{"formula": "La3(BO3)S3", "sg": "P-1", "xc": "DFT-r2SCAN", "energy above the convex hull [meV atom⁻¹]": 0.0, "cohesive energy of the solid [eV/atom]": 6.47, "crystallographic density D_x [g/cm3]": 4.94}